compound, space group, system, functional, remark, result
Na₆OTe₂, "P3̄m1, no. 164", -, PBEsol, doubtful, hole conductivity effective mass (directional harmonic mean) 1.024 mₑ
SnHg₂SiSb₄, "I4̄, no. 82", -, HSE06, -, cell volume per atom 32.4 Å³/atom
Pb3TeO4I2, Amm2, -, r²SCAN+rVV10, -, calculated direct band gap 2.484 eV
Al₂GaInN₃Sb, "Pm, no. 6", -, HSE06, -, average DOS within approximately ±0.2 eV of the Fermi level 0.129 states/eV per atom
hexagonal FeInO₃, -, under an applied pressure of 3 GPa, HSE06, not the ground state, magnetization M 1.00 Bohr magnetons per atom
intermetallic TiCoAg, "I4mm, no. 107", -, HSE06, -, B0 146 GPa
strontium nickel hydride SrNiH₆, "R3̄m, no. 166", -, PBEsol, -, hole conductivity effective mass (directional harmonic mean) 0.528 mₑ; arithmetic mean of the Voigt and Reuss shear moduli 25.81 GPa; modulus of elasticity (Hill average) 63.99 GPa; single-crystal elastic constant C11 82.53 GPa; single-crystal elastic constant C12 19.51 GPa
Ti4PtCu, P4/mmm, -, PBEsol, -, "single-crystal elastic constant C33 169.5 GPa; single-crystal elastic constant C44 98.26 GPa; Poisson's ratio (Hill) 0.324; speed of sound (longitudinal, polycrystalline) 5.345 km/s; vt (polycrystal) 2.726 km/s; θD from the mean sound velocity 366.6 K"
intermetallic Mg₂LiNi, "P4/mmm, no. 123", -, HSE06, doubtful, mean Fermi speed 6.525 10⁵ m/s
intermetallic ScMnFe₃Co, "R3m, no. 160", -, PBEsol, -, B0 163 GPa
magnesium zinc oxide MgZnO₂, "P4/nmm, no. 129", (4+4) SL, PET-OMat-S (machine-learned potential), -, cell volume per atom 9.9 Å³/atom
indium aluminum phosphide In₅AlP₆, "P3m1, no. 156", -, r²SCAN+rVV10, -, formation energy per atom -0.39 eV atom⁻¹